First-principles data

Compound & Symmetry & System & Method & Remark & Result \\
\hline
CaF2 & Fm-3m & silver interstitial & DFT (r2SCAN) & the guest may have taken a host atom's site & Bader charge of the Ag atom (defect charge -1) -0.53 e \\
antipolar orthorhombic Pbca ZrO2 with cation fractions of 6.25% germanium and 6.25% titanium & - & stress-free, Zr28Ge2Ti2O64 SQS supercell, one configuration & r²SCAN+rVV10 & - & mean Bader charge of Ge 2.48 e; mean Bader charge of Zr 2.69 e; mean Bader charge of Ti 2.34 e; mean Bader charge of O -1.33 e \\
α-cristobalite SiO2(101) with 4.9 single silanols per nm² & - & band of the symmetric C-H stretch of CH3 bonded to In (2 modes per cell) at the reacting site after the step O-SiMe3* + InMe3 → O-InMe2* + SiMe4 (earlier: SiMe3(NMe2) binds at O-H and loses NMe2 as HNMe2), 1.6 nm² cell & DFT (PBEsol) & not checked against measurements; another conformer than in r2SCAN+rVV10; the product may have lower forms & infrared intensity (per cell, field normal to the surface) 6.7 km/mol \\
one fluorine atom on suspended monolayer 1H-WSe2 with a single top-side selenium vacancy & - & at the saddle point for passage through the sheet & r²SCAN+rVV10 & bonds of the sheet break open & height above the sheet's mid-plane -1.32 Å; Bader charge of F -0.74 e; magnetic moment in the PAW sphere of F 0.06 μB; shortest distance from the guest F to the sheet's W 2.02 Å; largest displacement of an atom of the sheet 1.10 Å; deformation energy of the sheet 3.63 eV \\